Computed values

* Cu₂La₄S₃ (No. 164), (011̄1) surface plane: DFT (PBE) E_surf 0.87 J/m2
* CaAl₂O₇B₂ (No. 155): r²SCAN+rVV10 conduction-band effective mass 0.55 mₑ
* Zr₄Si₃Te₅ (No. 111): r²SCAN+D4 average volume per atom 24.0 A^3/atom
* alpha-indium iodate, (101̄0) surface plane: HSE06, with the vacuum from r²SCAN+rVV10 ionisation potential at the HSE06 level 8.44 eV, HSE06 electron affinity of the most stable surface 3.39 eV